compound	space group	functional	result	observed
RbMgBO3	P213	r2SCAN meta-GGA	density 3.36 g/cm³; energy above competing phases -1 meV/atom; cohesive energy 5.48 eV/atom	-
CuMnVO$_{4}$	Cmcm, no. 63	r2SCAN+U+rVV10	density 4.82 g/cm³; energy above competing phases -2 meV/atom	-
ZnAl$_{4}$As$_{4}$Se	R3m, no. 160	r2SCAN meta-GGA	density 4.01 g/cm³; energy above competing phases 4 meV/atom; cohesive energy 3.65 eV/atom	-
Te$_{2}$Se	P6$_{3}$mc, no. 186	r2SCAN+rVV10	density 6.07 g/cm³; energy above competing phases 56 meV/atom; cohesive energy 2.53 eV/atom	-
BaSc$_{2}$O$_{4}$	C2/c, no. 15	r2SCAN meta-GGA	density 4.94 g/cm³; energy above competing phases -1 meV/atom; cohesive energy 6.67 eV/atom	-
CaPbAl$_{4}$O$_{8}$	Imm2, no. 44	r2SCAN meta-GGA	density 4.46 g/cm³; energy above competing phases 24 meV/atom; cohesive energy 6.00 eV/atom	-
Hf2Ni3Al5	Cmc21	r2SCAN meta-GGA	density 7.47 g/cm³; energy above competing phases 53 meV/atom; cohesive energy 5.07 eV/atom; states at Fermi level 0.37 per eV per atom	-
Ti$_{3}$ZnC$_{2}$ MAX phase	-	DFT (PBEsol)	density 5.25 g/cm³; energy above competing phases 30 meV/atom; states at Fermi level 0.41 per eV per atom	-
scandium oxysulfide	P6$_{3}$/mmc, no. 194	r2SCAN meta-GGA	density 3.78 g/cm³; energy above competing phases -34 meV/atom; cohesive energy 6.68 eV/atom	-
BaSrMgTeO$_{6}$	F$\bar{4}$3m, no. 216	r2SCAN meta-GGA	density 6.08 g/cm³; energy above competing phases 10 meV/atom; cohesive energy 5.01 eV/atom	-
Ba$_{2}$ScSbO$_{6}$	Fm$\bar{3}$m, no. 225	r2SCAN meta-GGA	density 6.42 g/cm³; energy above competing phases -126 meV/atom; cohesive energy 5.72 eV/atom	Ba2ScSbO6 (tetragonal): density = 6.54 g/cm³
Cs$_{3}$Ca$_{2}$Cl$_{7}$	I4/mmm, no. 139	r2SCAN meta-GGA	density 2.96 g/cm³; energy above competing phases -1 meV/atom; cohesive energy 3.84 eV/atom	-
cubic sodium molybdate	-	r2SCAN meta-GGA	density 3.67 g/cm³; energy above competing phases -103 meV/atom; cohesive energy 4.97 eV/atom	density = 3.6 g/cm³ (cubic, H1_1 type)
Pb$_{2}$HfTiO$_{6}$	I4mm, no. 107	r2SCAN meta-GGA	density 9.15 g/cm³; energy above competing phases 26 meV/atom; cohesive energy 6.01 eV/atom	-
Y3ThFe8	R3m	r2SCAN meta-GGA	density 7.82 g/cm³; energy above competing phases 53 meV/atom; cohesive energy 4.60 eV/atom; states at Fermi level 0.78 per eV per atom	-
tetragonal lithium metaborate	-	r2SCAN meta-GGA	density 2.90 g/cm³; energy above competing phases -25 meV/atom; cohesive energy 5.92 eV/atom	LiBO2 (P21/c): density = 2.18 g/cm³